Simulation summary

orthorhombic LaInO<sub>3</sub> (Pnma), geometry: r2SCAN | HSE06 | computed band gap 4.30 eV